DFT results

optB88-vdW//r2SCAN+rVV10 predicts that the reaction O-[C3H9Si]* + Ru(EtCp)2 → O-Ru(EtCp)* + [C3H9Si]EtCp (Ru(EtCp)2 = bis(ethylcyclopentadienyl)ruthenium) at a full inhibitor layer of (diethylamino)trimethylsilane (bound by SiMe3(NEt2) + H* → SiC3H9* + C4H11N; 2.8 per nm²), less one molecule per cell, on amorphous SiO2 with 4.1 OH/nm² (1.45 nm² of surface per supercell) (remark: not checked against measurements; a higher saddle may lie on the way; from a constrained structure, not a true saddle; one patch of a glass that a learned potential made; the slab has a lower form) has an apparent barrier (transition state vs. separated reactants) of 2.77 eV and an activation barrier from the adsorbed state of 3.87 eV.